Computed values

According to r2SCAN, monoclinic ZrPtSSe3 [No. 6] has a directionally averaged hole effective mass (harmonic mean) of 0.520 m0.
At the sX-LDA level, trigonal SrAl2C2 [No. 164] shows a theoretical electronic band gap of 0.70 eV.
At the PET-MAD-S 1.6 (machine-learned potential) level, monoclinic Cs2CaCd2S4 [No. 12] shows a bulk modulus of 28 GPa.
According to LDA, BaNi2Sn2O7 [I4/mmm] (remark: not the ground state; doubtful) has an average volume per atom of 11.8 Å3/atom.
According to r2SCAN, monoclinic K2CaZrS4 [No. 10] has a directionally averaged hole effective mass (harmonic mean) of 0.617 m0.
At the PBEsol level, Ti3Mg5 [Pmmm] shows a magnetic moment of 0.24 μB per atom.
According to PBEsol, orthorhombic CrFeB2 [No. 38] has a ν_VRH of 0.227, an aggregate compressional wave velocity V_P of 9.117 km s⁻¹, a speed of sound (shear waves, polycrystal) of 5.419 km s⁻¹ and a Θ_D (elastic) of 892.5 K.
At the PBEsol level, trigonal Ga3AlP2Sb2 [No. 156] shows an average volume per atom of 24.3 Å3/atom.
At the DD-RSH-CAM level, rhombohedral MgSc2O4 [No. 160] (on the lattice of MgGa2O4) shows a theoretical minimum direct energy gap of 7.935 eV.
At the PBEsol level, HfMo2O8 [P-3m1] shows a directionally averaged hole effective mass (harmonic mean) of 4.252 m0.
At the PBEsol level, tetragonal CaTiPt2Al [No. 119] shows a formation energy of -0.90 eV/atom.
At the TM level, AuIn [P63/mmc] shows an average volume per atom of 21.9 Å3/atom.
At the rVV10 level, trigonal TiZr3SSe7 [No. 156] (-0.5% biaxial strain in the (0001) plane) shows a D(E) averaged from about 0.4 eV below to about 0.4 eV above E_F of 0.238 states/eV per atom, an energy difference ΔE with respect to the unstrained lattice of 0.502 meV atom⁻¹ and a mean in-plane normal stress in the tension-positive convention of -0.611 GPa.
At the r2SCAN level, rhombohedral TiInSeS [No. 160] (on the lattice of ZrInSeS) shows a D(E) averaged from about 0.2 eV below to about 0.2 eV above E_F of 0.792 states/eV per atom, a Fermi-surface average of v_F of 2.843 10⁵ m/s, a polarization-averaged intraband plasma energy of 2.978 eV, an unscreened plasma energy in the basal plane of 3.534 eV, a c-axis Drude plasma frequency of 1.277 eV and a (ρλ)_avg over directions of 19.22 10⁻¹⁶ Ω m².
At the PBEsol level, orthorhombic Cu2HgSnSe2Te2 [No. 42] shows a bulk modulus of 56 GPa.
At the r2SCAN level, TiVCo2Bi2 [P-4m2] (on the lattice of TiVCo2Sb2) shows a D(E) averaged from about 0.2 eV below to about 0.2 eV above E_F of 0.390 states/eV per atom, a spin polarization ratio near the Fermi energy of 99.16 % and a maximum local spin moment of 1.617 μ_B.